Simulation summary

* Sc$_{2}$Y$_{4}$C$_{3}$ (C2/m): PET-MAD-S 1.6 (machine-learned potential) (remark: without LO-TO splitting) top zone-centre optical mode 474 cm⁻¹
* GaTi$_{2}$B$_{6}$ (R$\bar{3}$m): HSE06 E$_{f}$ -0.5 eV atom⁻¹
* TiLa$_{2}$SrO$_{6}$ (R$\bar{3}$): SevenNet-0 (machine-learned potential) lowest optical-branch frequency at the BZ center (negative for an imaginary mode) 109.2 cm⁻¹
* Ba2SrCaS4 (P2/m): GGA-PBEsol orientationally averaged effective hole mass (harmonic average) 0.548 m₀, arithmetic mean of the Voigt and Reuss shear moduli 30.05 GPa, E$_{VRH}$ 75.32 GPa, Poisson's ratio from the Hill-averaged bulk and shear moduli 0.253, longitudinal acoustic velocity (polycrystalline average) 4.806 km/s
* NiAs-type SnPt (P6$_{3}$/mmc), +1.6% biaxial strain in the (11-20) plane, other dimensions held: r²SCAN lowest optical-branch frequency at the BZ center (negative for an imaginary mode) 66.32 cm⁻¹
* TiVWN3 (P-6): r²SCAN density of states within about 0.2 eV of the Fermi energy 0.075 states/eV per atom
* Li3LaAs2 (P-3m1), on the lattice of Li3LaSb2: HSE06 average nearest-neighbor distance ⟨d$_{NN}$⟩ 2.872 angstrom, ⟨d⟩ from the As site to its 10 NNs 3.075 angstrom
* titanium monoselenide (P6$_{3}$/mmc), +0.5% uniaxial strain along [0001]: r²SCAN lowest optical-branch frequency at the BZ center (negative for an imaginary mode) 169.4 cm⁻¹
* barium zinc fluoride (Cmcm): GGA-PBEsol computed energy band gap 4.4 eV
* δ′-NbN (P63/mmc), +1% biaxial strain in the (11-20) plane, other dimensions held: GGA-PBEsol lowest optical-branch frequency at the BZ center (negative for an imaginary mode) 168.1 cm⁻¹
* Zr$_{2}$HfBa$_{3}$O$_{9}$ (P$\bar{3}$m1): vdW-DF3-opt2 volume per atom 15 A^3/atom
* In$_{3}$NAsSb (P3m1), +1% uniaxial strain along [1-100]: r²SCAN lattice constant a 4.155 angstrom, lattice parameter c 10.47 angstrom, crystallographic density D$_{x}$ 5.935 g/cm³, average nearest-neighbor distance ⟨d$_{NN}$⟩ 2.444 angstrom, shortest In nearest-neighbour distance 2.162 angstrom, longest In bond length in the first coordination shell 2.743 angstrom
* Sr2PtZn (R3m): r²SCAN volume per atom 33 A^3/atom
* ZnBe$_{2}$Hg$_{2}$MgS$_{6}$ (Cm): SevenNet-0 (machine-learned potential) volume per atom 21 A^3/atom
* AgScO (P4/nmm), on the lattice of LuAgO: r²SCAN density of states within about 0.2 eV of the Fermi energy 0.279 states/eV per atom
* AlTlPAs (R3m): r²SCAN+D3(BJ)-ATM conduction-band effective mass 0.04 m₀
* Rh$_{2}$Ti$_{2}$AsP (P$\bar{4}$m2): GGA-PBEsol (remark: doubtful) ε(0) 26
* alpha-tin, -3% uniaxial strain along [110], other dimensions held: PET-MAD-S 1.6 (machine-learned potential) strain energy per atom 7.304 meV/atom, uniaxial normal stress (compression negative) -2.146 GPa
* Au$_{3}$Li$_{2}$NaC$_{6}$ (R32): MS2 ΔH$_{mix}$ relative to LiAuC$_{2}$ (P$\bar{6}$m2) and NaAuC$_{2}$ (P$\bar{6}$m2) 0.692 meV/atom
* ZrAgRb$_{2}$OF$_{5}$ (I4mm), on the lattice of Rb2NaZrOF5: r²SCAN+D3(BJ)-ATM (remark: without LO-TO splitting) top zone-centre optical mode 798 cm⁻¹
* Na3HF2 (Immm), -0.8% uniaxial strain along [001]: GW (G0W0 from r²SCAN) computed min. direct gap 9.350 eV
* GaZrSc$_{2}$C (P4/mmm): BEEF-vdW E$_{f}$ -0.7 eV atom⁻¹
* AlGa$_{3}$N$_{4}$ (I$\bar{4}$2m): GFN1-xTB (tight binding) volume per atom 13 A^3/atom
* NiSc$_{2}$Mg (P4/mmm): HSE03+SOC density of states within about 0.2 eV of the Fermi energy 0.611 states/eV per atom, mean carrier speed at the Fermi energy 5.030 10⁵ m/s
* Zn$_{2}$SSe (P$\bar{4}$m2), +2.4% biaxial strain in the (001) plane: GGA-PBEsol ε(0) 10
* InSrBa$_{2}$N (P4/mmm): MS-PBEl E$_{f}$ -0.4 eV atom⁻¹
* CsZnBiF6 (P312), -1% biaxial strain in the (10-10) plane: r²SCAN lowest optical-branch frequency at the BZ center (negative for an imaginary mode) -59.16 cm⁻¹, mean clamped-ion dielectric constant 2.220, zero-frequency electronic refractive index (directional average) 1.490
* Mo$_{3}$Ta$_{2}$Ti (P4/mmm): EAM (force field) (remark: without LO-TO splitting) top zone-centre optical mode 245 cm⁻¹
* AlCo$_{2}$Si$_{2}$ (P$\bar{3}$m1), +1% biaxial strain in the (0001) plane: MS-PBEl density of states within about 0.2 eV of the Fermi energy 0.307 states/eV per atom, strain energy per atom 2.611 meV/atom, ⟨σ$_{∥}$⟩ (tension positive) 3.631 GPa
* InCdBiBr5Cl (P1): PET-OMAD-S (machine-learned potential) E$_{f}$ -0.9 eV atom⁻¹
* AlGa$_{2}$PtLa (Imm2): HSE06 density of states within about 0.2 eV of the Fermi energy 0.375 states/eV per atom
* 4H-zinc sulphide (P6$_{3}$mc), -1% uniaxial strain along [11-20]: r²SCAN lowest optical-branch frequency at the BZ center (negative for an imaginary mode) 56.51 cm⁻¹, mean clamped-ion dielectric constant 5.412, zero-frequency electronic refractive index (directional average) 2.326 [expt.: unstrained ZnS (phase not stated): electronic permittivity = 5, refractive index = 2.356 (Ag-activated)]